We ran HSE06-D3(BJ)//r2SCAN+rVV10 with a ωB97M-V cluster correction on the etch step (*O)3Ge(OH) + HF(g) → (*O)3GeF + H2O(g) (HF replacing OH; Ge in place of the reacting Si atom) on α-cristobalite SiO2(101) with 4.9 single silanols per nm² (1.63 nm² cell) (remark: r2SCAN+rVV10 missed its lab check on barriers) and found that its activation barrier (from the adsorbed state) is 0.98 eV, its transition-state energy (relative to the separated reactants) is 0.39 eV and its reverse barrier (from the adsorbed products) is 1.17 eV.
When the etch step (*N)2(*NH)SiF + HF(g) + HF(g) → (*N)(*NH)SiF2 + *NH + HF(g) (HF breaking the Si-N back bond (to *N), with a second HF as the proton's relay) on β-Si3N4(0001) with OH and NH coverages of 6.0 and 6.0 nm⁻² (simulation cell of 1.50 nm²) is calculated with HSE06-D3(BJ)//r2SCAN+rVV10 with a CCSD(T) cluster correction (remark: r2SCAN+rVV10 missed its lab check on barriers; the surface is metastable, as it has a lower form), the activation barrier (from the adsorbed state) is 1.29 eV, the transition-state energy (relative to the separated reactants) is 0.49 eV and the reverse barrier (from the adsorbed products) is 0.65 eV.
We ran rev-vdW-DF2//r2SCAN+rVV10 on the etch step (*Ge)2(*SiH)GeH + H2O(g) → (*Ge)2(*SiH)Ge(OH) + H2(g) (H2O replacing H) on H-terminated Si0.5Ge0.5(100)-(2×1) surface with one H per dimer atom (surface area of 1.22 nm² per cell) (remark: r2SCAN+rVV10 missed its lab check on barriers; one random arrangement of the alloy) and found that its activation barrier (from the adsorbed state) is 1.45 eV, its transition-state energy (relative to the separated reactants) is 1.23 eV, its reverse barrier (from the adsorbed products) is 1.33 eV and its overall barrier (largest rise from any state to a later one, desorption included) is 1.45 eV.
We ran rev-vdW-DF2//r2SCAN+rVV10 on the reaction O-H* + Mo(PhEt)2 → O-Mo(PhEt)(PhEt·H)* (Mo(PhEt)2 = bis(ethylbenzene)molybdenum) at a full inhibitor layer of acetylacetone (enol) (bound by Hacac + OH* → C5H7O2* + H2O; 3.6 per nm²) on amorphous Al2O3 film surface with an areal OH density of 7.2/nm² (A = 1.11 nm² per cell) (remark: not checked against measurements; a higher saddle may lie on the way; crowded by its periodic images; one patch of a glass that a learned potential made; the slab has a lower form) and found that its activation barrier (from the adsorbed state) is 4.87 eV.